Calculated properties

Ca2MgZn4Al3 (C222, no. 21), Si-for-Al substitution (5-fold site), 1/9 substitution by DFT-LDA → D(E) averaged from about 0.4 eV below to about 0.4 eV above E_F 0.403 states/eV per atom
Hf7C3 (R-3m, no. 166), neutral vacancy on the Hf sublattice (site 1 of 4), 30-atom supercell by GGA-PBEsol → D(E) averaged from about 0.4 eV below to about 0.4 eV above E_F 0.671 states/eV per atom
ZrMo2 Laves phase, vanadium-for-Zr substitution, 1/8 substitution by r²SCAN → D(E) averaged from about 0.4 eV below to about 0.4 eV above E_F 0.603 states/eV per atom
Ti4Co (I4/m), Ir substituting for Co, 1 in 5 by AM05 → D(E) averaged from about 0.4 eV below to about 0.4 eV above E_F 1.348 states/eV per atom
Zr3PtNi2Zn3 (P31m), neutral Ni-on-Zr antisite, 27-atom cell by r²SCAN → D(E) averaged from about 0.4 eV below to about 0.4 eV above E_F 0.664 states/eV per atom
TiMoS2Te2 (P-6m2, no. 187), W-for-Mo substitution, 1/4 substitution by DFT-LDA → D(E) averaged from about 0.4 eV below to about 0.4 eV above E_F 0.566 states/eV per atom, net spin magnetisation per cell 0.000 Bohr magnetons, maximum local spin moment 0.000 Bohr magnetons
Y6BiSe5 (C2/m), neutral N interstitial, 36-atom cell by HSE03 → D(E) averaged from about 0.4 eV below to about 0.4 eV above E_F 0.369 states/eV per atom
Hf4CN3 (C2/m, no. 12), neutral vacancy on the C sublattice, 48-atom supercell by GGA-PBEsol → D(E) averaged from about 0.4 eV below to about 0.4 eV above E_F 0.277 states/eV per atom
delta-Pd2Al3 (P-3m1, no. 164) by mBEEF → D(E) averaged from about 0.4 eV below to about 0.4 eV above E_F 0.233 states/eV per atom
TiAgAl2 (I-4m2), neutral Ag-on-Al antisite (site 1 of 2), 36-atom cell by GGA-PBEsol → D(E) averaged from about 0.4 eV below to about 0.4 eV above E_F 0.812 states/eV per atom
copper germanium sulfide (Cu2GeS3) (Cm, no. 8), Pd-for-Ge substitution, 1/5 substitution by r²SCAN+D3(BJ)-ATM → D(E) averaged from about 0.4 eV below to about 0.4 eV above E_F 0.281 states/eV per atom
ordered LaTe0.75S0.25 (R-3m, no. 166), Y-for-La substitution (next to 6 Te), 1/16 substitution by r²SCAN+SOC → D(E) averaged from about 0.4 eV below to about 0.4 eV above E_F 0.606 states/eV per atom
ZrSnPt3Se10 (P3m1, no. 156), neutral vacancy on the Se sublattice (site 5 of 10), 45-atom supercell by rVV10 → D(E) averaged from about 0.4 eV below to about 0.4 eV above E_F 0.251 states/eV per atom
HfGa2-type TiAl2, Zn-for-Ti substitution, 1/8 substitution by OFR2 → D(E) averaged from about 0.4 eV below to about 0.4 eV above E_F 0.453 states/eV per atom
tetragonal VIr, Ru-for-vanadium substitution, 1/16 substitution by GGA-PBEsol → D(E) averaged from about 0.4 eV below to about 0.4 eV above E_F 1.007 states/eV per atom
CrMn2Ni (Fm-3m, no. 225), Co-for-Ni substitution, 1/8 substitution by r²SCAN (remark: doubtful) → D(E) averaged from about 0.4 eV below to about 0.4 eV above E_F 0.715 states/eV per atom, spin polarization P close to the Fermi level 8.97 %, net spin magnetisation per cell 43.77 Bohr magnetons, maximum local spin moment 3.379 Bohr magnetons
Ag7Zn2Ga2 (Imm2, no. 44) by vdW-DF2 → D(E) averaged from about 0.4 eV below to about 0.4 eV above E_F 0.260 states/eV per atom
MgGa2 (I4/mmm, no. 139), Zn-for-Mg substitution, 1/9 substitution by r²SCAN → D(E) averaged from about 0.4 eV below to about 0.4 eV above E_F 0.361 states/eV per atom
Ga2NAs (Pmc2_1, no. 26), neutral vacancy on the Ga sublattice (site 1 of 2), 32-atom supercell by GGA-PBEsol → D(E) averaged from about 0.4 eV below to about 0.4 eV above E_F 0.144 states/eV per atom
Ti3V3C5N (P4/mmm, no. 123), O-for-C substitution (site 3 of 3), 1/20 substitution by r²SCAN (remark: doubtful: the cells may be in different spin or electronic states, so their differences needn't come from the stated change) → D(E) averaged from about 0.4 eV below to about 0.4 eV above E_F 0.410 states/eV per atom, spin polarization P close to the Fermi level 11.96 %, net spin magnetisation per cell 2.919 Bohr magnetons, maximum local spin moment 1.244 Bohr magnetons
BaPtCu (P-6m2) by DFT-LDA → D(E) averaged from about 0.4 eV below to about 0.4 eV above E_F 0.440 states/eV per atom
TiCo2Cu (P4/mmm, no. 123) by GGA-PBEsol → D(E) averaged from about 0.4 eV below to about 0.4 eV above E_F 0.777 states/eV per atom, spin polarization P close to the Fermi level -51.73 %, maximum local spin moment 0.477 Bohr magnetons
B20 PtAl (P213), Si substituting for Pt, 12.5% Si by GGA-PBEsol → D(E) averaged from about 0.4 eV below to about 0.4 eV above E_F 0.271 states/eV per atom
BaMg4In8 (C2/m, no. 12), neutral interstitial H atom, 26-atom supercell by AM05 → D(E) averaged from about 0.4 eV below to about 0.4 eV above E_F 0.390 states/eV per atom